First-principles data

| formula | functional | remark | log10 of the high-pressure-limit rate constant (cm³ molecule⁻¹ s⁻¹) at 100 °C | log10 of the high-pressure-limit rate constant (cm³ molecule⁻¹ s⁻¹) at 200 °C | log10 of the high-pressure-limit rate constant (cm³ molecule⁻¹ s⁻¹) at 300 °C | log10 of the high-pressure-limit rate constant (cm³ molecule⁻¹ s⁻¹) at 400 °C |
|---|---|---|---|---|---|---|
| gas-phase addition Nb((CH3)3CN)(N(CH3)2)3 + SiH4 → NbH(SiH3NC(CH3)3)(N(CH3)2)3 | transition-state theory with Eckart tunneling on PW6B95-D3(BJ)//ωB97X-D3(BJ) | not checked against measurements; may be far slower at low pressure | -22.0 | -20.4 | -19.2 | -18.4 |